Computed values

formula; space group; method; DOS within ~0.4 eV of EF [states/eV per atom]
SnHfSi2Se8; Pmmm; GGA-PBE; 0.329